DFT results

Si2H6 on a Si(100)-(2×1) slab whose dimer atoms each carry one F (coverage 0.85 per nm², reacted: split into SiH4 (unbound) and SiH2F (with F from the surface, on Si), 1 Si-Si and 1 Si-H bonds opened and 1 Si-H bond formed) was studied in HSE06-D3//r2SCAN+rVV10 (remark: not checked against measurements; other products may be lower), where its energy change on reactive adsorption of the gas-phase molecule (negative if exothermic) equals -0.88 eV.